Calculated properties

At the r2SCAN+rVV10 level, Cu(001) on ZrO2(100) (polar orthorhombic hafnia structure) shows an interfacial spacing d of 1.71 Å.
At the r2SCAN+rVV10 level, the interface between Co (0001) and SrHfO$_{3}$ (001) (orthorhombic perovskite type) shows an interfacial spacing d of 1.83 Å.
At the r2SCAN+rVV10 level, Au(001) on MgTiO3(10−14) (ilmenite structure) shows an interfacial spacing d of 1.79 Å.
According to r2SCAN+rVV10, the interface between Ru (0001) and Zr-terminated CaZrO$_{3}$ (010) (orthorhombic perovskite type) has an interfacial spacing d of 1.80 Å.
According to r2SCAN+rVV10, the interface between Ru (0001) and BaO-terminated BaZrO$_{3}$ (001) (cubic perovskite type) has an interfacial spacing d of 2.66 Å.
At the r2SCAN+rVV10 level, the interface between Fe (110) and MgO (001) (rock salt type) shows an interfacial spacing d of 2.49 Å.
According to r2SCAN+rVV10, the interface between Y (0001) and CaF$_{2}$ (110) (fluorite type) has an interfacial spacing d of 2.55 Å.
At the r2SCAN+rVV10 level, the interface between Ag (001) and SrO (001) (rock salt type) shows an interfacial spacing d of 2.75 Å.
At the r2SCAN+rVV10 level, Ag(001) on YF3(001) (β-YF3 structure) shows an interfacial spacing d of 2.28 Å.
At the r2SCAN+rVV10 level, CuAu(101) on Ca-ended CaTiO3(010) (orthorhombic perovskite structure) shows an interfacial spacing d of 2.57 Å.
According to r2SCAN+rVV10, the interface between Mo (110) and HfO$_{2}$ (001) (tetragonal zirconia structure) has an interfacial spacing d of 1.68 Å.
According to r2SCAN+rVV10, the interface between Ir (111) and Hf-terminated SrHfO$_{3}$ (101) (orthorhombic perovskite type) has an interfacial spacing d of 2.16 Å.
According to r2SCAN+rVV10, Ga(010) on LaScO3(001) (orthorhombic perovskite structure) has an interfacial spacing d of 1.77 Å.
According to r2SCAN+rVV10, Cr(110) on CaF2(111) (fluorite structure) has an interfacial spacing d of 1.83 Å.
According to r2SCAN+rVV10, Co(0001) on ZnWO4(010) (wolframite structure) has an interfacial spacing d of 1.91 Å.
According to r2SCAN+rVV10, the interface between Rh (111) and TiO$_{2}$ (001) (anatase structure) has an interfacial spacing d of 1.96 Å.